{"formula": "ordered Al₀.₅Ga₁.₅S₂Te", "sg": "Cm", "xc": "HSE06", "remark": "doubtful", "conduction-band effective mass [mₑ]": 0.41}
{"formula": "CsRbGeCl4", "sg": "I4mm", "case": "-1% uniaxial strain along [110]", "xc": "PET-MAD-S 1.6 (machine-learned potential)", "elastic strain energy [meV per atom]": 0.243, "applied uniaxial stress (σ > 0 for tension) [GPa]": -0.236}
{"formula": "Ca₂N₂F", "sg": "C2/c", "case": "+2% biaxial (001) strain at constant perpendicular cell length", "xc": "r2SCAN", "DOS within ~0.2 eV of E_F [states/eV per atom]": 0.273, "elastic strain energy [meV per atom]": 5.534, "mean in-plane normal stress in the tension-positive convention [GPa]": 2.882}
{"formula": "HfAgCsF₆", "sg": "P312", "case": "sheared by +2.25% between the [11̄00] and [112̄0] axes", "xc": "PBEsol", "remark": "without LO-TO splitting", "highest phonon wavenumber at q = 0 (without LO–TO splitting) [1/cm]": 566}
{"formula": "Si₃GeSn₂", "sg": "P3m1", "case": "ε_biax = -0.75% in the (0001) plane", "xc": "PBEsol", "volume per atom [Å^3/atom]": 24.8}
{"formula": "Cd2Zn2SeTe3", "sg": "Pmm2", "xc": "LDA", "volume per atom [Å^3/atom]": 28.8}
{"formula": "RbSbCl₃F", "sg": "P1", "xc": "SCAN0", "calculated band gap [eV]": 5.27}
{"formula": "ordered AgBr₀.₂₅Cl₀.₇₅", "sg": "Amm2", "xc": "M05-2X", "calculated band gap [eV]": 5.24}
{"formula": "HfTi2IrAu2Al3", "sg": "Amm2", "xc": "r2SCAN", "formation enthalpy [eV per atom]": -0.73}
{"formula": "Zn₂SrTeO₆", "sg": "R3̄", "xc": "HSE06", "remark": "without LO-TO splitting", "highest phonon wavenumber at q = 0 (without LO–TO splitting) [1/cm]": 707}
{"formula": "RaAg2Cl6", "sg": "Immm", "xc": "PBEsol", "formation enthalpy [eV per atom]": -1.12}
{"formula": "ordered GaP₀.₂₅As₀.₂₅Sb₀.₅", "sg": "R3m", "case": "under 4.5 GPa pressure", "xc": "r2SCAN", "lattice parameter a [Å]": 4.050, "c-axis length [Å]": 39.85, "density ρ [g/cc]": 5.529, "average nearest-neighbor distance ⟨d_NN⟩ [Å]": 2.425, "min. Sb–1NN distance [Å]": 2.533, "largest Sb–ligand distance in the first coordination shell [Å]": 2.597}
{"formula": "Sc₂SbAsO₆", "sg": "R3m", "case": "ε_biax = +1.6% in the (101̄0) plane", "xc": "HSE06", "c-axis length [Å]": 15.42, "density ρ [g/cc]": 4.238, "average nearest-neighbor distance ⟨d_NN⟩ [Å]": 1.923, "min. Sb–1NN distance [Å]": 1.988, "largest Sb–ligand distance in the first coordination shell [Å]": 1.988, "lattice strain perpendicular to the (101̄0) planes [%]": -1.252}
{"formula": "AgSn2Te3", "sg": "Immm", "case": "+1% uniaxial strain along [010]", "xc": "HSE06", "calculated band gap [eV]": 0.00}
{"formula": "AlGa₂As₃", "sg": "P3m1", "case": "ε_biax = +2.4% in the (0001) plane", "xc": "HSE06", "lattice parameter a [Å]": 4.105, "c-axis length [Å]": 19.62, "density ρ [g/cc]": 4.538, "average nearest-neighbor distance ⟨d_NN⟩ [Å]": 2.477, "min. Al–1NN distance [Å]": 2.476, "largest Al–ligand distance in the first coordination shell [Å]": 2.495}
{"formula": "TaSnSSe3", "sg": "P3m1", "xc": "rVV10", "bulk modulus [GPa]": 39}
{"formula": "Lu6CoRhNi4", "sg": "I4/mmm", "xc": "MACE-MPA-0 (machine-learned potential)", "polycrystalline transverse sound velocity [km s⁻¹]": 1.977, "Debye characteristic temperature from elastic data [K]": 250.5}
{"formula": "AlMn₅", "sg": "P4/mmm", "xc": "PET-OMat-S (machine-learned potential)", "remark": "without LO-TO splitting", "highest phonon wavenumber at q = 0 (without LO–TO splitting) [1/cm]": 349}
{"formula": "GaB₂AlN₃As", "sg": "Pm", "xc": "SCAN", "remark": "doubtful: it includes the strain energy of another functional's geometry", "formation enthalpy [eV per atom]": -0.49}
{"formula": "InTi₂LaC", "sg": "P4/mmm", "xc": "SCAN+rVV10", "spin polarization ratio near the Fermi energy [%]": 34.40, "largest on-site spin moment [Bohr magnetons]": 0.670}
{"formula": "Be2CuInTe4", "sg": "I-42m", "xc": "DD-r2SCANH", "calculated band gap [eV]": 1.64}
{"formula": "ordered InAs₀.₄Sb₀.₆", "sg": "R3̄m", "xc": "MACE-MPA-0 (machine-learned potential)", "remark": "without LO-TO splitting", "highest phonon wavenumber at q = 0 (without LO–TO splitting) [1/cm]": 109}
{"formula": "CuAg₂Sr", "sg": "R3m", "xc": "r2SCAN", "ab-plane electron-phonon resistivity at 300 K [μΩ cm]": 9.535, "ρ_c (phonon-limited, 300 K) [μΩ cm]": 28.34, "λ": 0.322, "electronic MFP λ_e (T = 300 K) [nm]": 12.73}
{"formula": "AuCaB", "sg": "P6̄m2", "case": "with the lattice vectors of CaIrB", "xc": "r2SCAN", "DOS within ~0.2 eV of E_F [states/eV per atom]": 0.546, "directionally averaged bare plasma frequency [eV]": 7.066, "free-carrier plasma energy in the ab plane [eV]": 8.519, "intraband plasma energy for polarisation parallel to the c axis [eV]": 2.150, "direction-averaged ρλ [10⁻¹⁶ Ω m²]": 8.864, "basal-plane ρλ [10⁻¹⁶ Ω m²]": 6.269}